DFT results

TaSi [P213] was studied in DFT (r2SCAN), where its magnetization M equals 0.00 μB/atom.
Within r2SCAN+rVV10, Ga3S4 [Cc] is found to have a magnetization M of 0.00 μB/atom.
HfTi2O6 [Pbcn] was studied in DFT (r2SCAN), where its magnetization M equals 0.00 μB/atom.
Sc3Mn3Al7Si5 [P63/mmc] was studied in DFT (r2SCAN), where its magnetization M equals 0.00 μB/atom.
Co2RuSb4 [C2/m] was studied in r2SCAN+rVV10, where its magnetization M equals 0.00 μB/atom.
Within DFT (r2SCAN), CrNi2Ga2 [C2/m] is found to have a magnetization M of 0.02 μB/atom.
Sn2NbTe6 [P-1] was studied in r2SCAN+rVV10, where its magnetization M equals 0.00 μB/atom.
Cr8GaGe3C4 [P-6m2] was studied in DFT (r2SCAN), where its magnetization M equals 0.09 μB/atom.
Within DFT (r2SCAN), InMo3N5 [P31m] is found to have a magnetization M of 0.00 μB/atom.
Within DFT (r2SCAN), KTiCd5 [P3m1] is found to have a magnetization M of 0.00 μB/atom.
LiMnPt [P4/mmm] was studied in DFT (r2SCAN), where its magnetization M equals 0.00 μB/atom.
Within r2SCAN+rVV10, ZrAs2Se5 [P-1] is found to have a magnetization M of 0.00 μB/atom.
Within DFT (r2SCAN), BaZn3O4 [I-42m] is found to have a magnetization M of 0.00 μB/atom.
Within r2SCAN+rVV10, NbAsS5 [P1] is found to have a magnetization M of 0.00 μB/atom.
Ca2La3Fe2Nb2P2N7 [I4/mmm] was studied in DFT (r2SCAN), where its magnetization M equals 0.00 μB/atom.
Within DFT (r2SCAN), Nb2MnCoSi2 [P-62m] is found to have a magnetization M of 0.14 μB/atom.
Within PBE0, Be15Al4O21 [Cm] is found to have a magnetization M of 0.00 μB/atom.
Within DFT (r2SCAN), LiBSe2O8 [P-4] is found to have a magnetization M of 0.00 μB/atom.
Within r2SCAN+rVV10, CoScVS4 [I-42d] is found to have a magnetization M of 0.14 μB/atom.
BiCuTiO4 [Aem2] was studied in r2SCAN+rVV10, where its magnetization M equals 0.00 μB/atom.
Within DFT (r2SCAN), CuHf2O5 [P21] is found to have a magnetization M of 0.00 μB/atom.
Hf6Ge [C2/m] was studied in DFT (r2SCAN) (remark: the magnetic order is undecided), where its magnetization M equals 0.02 μB/atom.
Within r2SCAN+rVV10, theta-Al2O3 [C2/m] is found to have a magnetization M of 0.00 μB/atom.
ZrO2 [C2/m] was studied in DFT (r2SCAN), where its magnetization M equals 0.00 μB/atom.
VS [Pmmn] was studied in DFT (r2SCAN), where its magnetization M equals 0.00 μB/atom.
Sc7Pd3H8 [P63mc] was studied in DFT (r2SCAN), where its magnetization M equals 0.00 μB/atom.
Zn2MoTc2N6 [P1] was studied in DFT (r2SCAN), where its magnetization M equals 0.00 μB/atom.
Sr2Al6O11 [Pnnm] was studied in DFT (r2SCAN), where its magnetization M equals 0.00 μB/atom.
Sc4B [P-3m1] was studied in DFT (r2SCAN), where its magnetization M equals 0.31 μB/atom.
AlSi2Bi [P1] was studied in r2SCAN+rVV10, where its magnetization M equals 0.00 μB/atom.
Mn6SiB [Pmc21] was studied in DFT (r2SCAN), where its magnetization M equals 0.00 μB/atom.
Within DFT (r2SCAN), HfAl3Si [Cm] is found to have a magnetization M of 0.00 μB/atom.